DFT results

Calculations on interstitial O near the interface of SiO2 on Si(001) (0.4 Å into the Si from interface 1, bonded to 2 Si at charge +2, bonded to 2 Si at charge -2) with HISS (remark: one site in one model; shallow levels aren't counted; the defect moves or rebonds away from this site) yield a stable charge across the gap of Si of 0.00 e.